| Compound | Theory | Remark | Reaction enthalpy at 298 K [kJ/mol] |
|---|---|---|---|
| the gas-phase ligand exchange IrH(CO)4 + SiH2Cl2 → IrCl(CO)4 + SiH3Cl | PBE0-D3(BJ)//ωB97X-D3(BJ) | not checked against measurements | 102.4 |